formula  system  functional  remark  result
the reaction Zr(cyclo[CCHCHCHCH])CpCl2* → ZrCpCl2* + cyclo[CCHCHCHCH]* on Al-terminated D023-ZrAl3(110)  -  harmonic transition-state theory on optB88-vdW//rev-vdW-DF2  the same calculation in rev-vdW-DF2 missed its lab check on barriers  log₁₀ of the forward rate constant k_f (s⁻¹) at 200 °C 8.8; log₁₀ of the forward rate constant k_f (s⁻¹) at 300 °C 9.5; log₁₀ of the forward rate constant k_f (s⁻¹) at 400 °C 10.0; log10 of the reverse rate constant in s⁻¹ at 300 °C, per site at unit coverages 8.7
Co substituting for Al at the NiAl(110)/Si-terminated 3C-SiC(111) coincidence interface  1 solute per 1.16 nm², 10:14 surface unit cell match, twist angle 10.9°, SiC strain 1.4% and -0.6%  PBEsol  the same calculation in r2SCAN missed its lab check; an idealized interface, with no sites tried inside the SiC; includes a transfer of charge that parted faces wouldn't have  effect of solute on work of separation, per solute atom, Rice-Wang (positive = cohesion-enhancing, negative = embrittling), SiC-side fracture surface carrying the solute 1.60 eV
Mo(110) with a (2×1) half-layer of O in threefold hollows  band of the antisymmetric Mo-N stretch of NH bonded to two Mo and N (mixed with the skeletal bend at NH bonded to two Mo and N; one mode per cell) at the reacting site after the step N2H4 → NHNH2* + H* (N2H4 dissociates at a bond to H), simulation cell of 1.1 nm²  rev-vdW-DF2  the product may have lower forms  average length of the stretching bonds 2.144 Å
the gas-phase ligand exchange Co(acac)2 + SiH2Cl2 → Co(acac)Cl + SiH2ClOC(CH3)(CHC(CH3)(O))  acac: acetylacetonate  transition-state theory with Eckart tunneling on r²SCAN-D4//ωB97X-D3(BJ)  not checked against measurements  common logarithm of the high-pressure limiting rate coefficient in cm³ molecule⁻¹ s⁻¹ at 100 °C -19.8; common logarithm of the high-pressure limiting rate coefficient in cm³ molecule⁻¹ s⁻¹ at 200 °C -18.9; common logarithm of the high-pressure limiting rate coefficient in cm³ molecule⁻¹ s⁻¹ at 300 °C -18.3; common logarithm of the high-pressure limiting rate coefficient in cm³ molecule⁻¹ s⁻¹ at 400 °C -17.8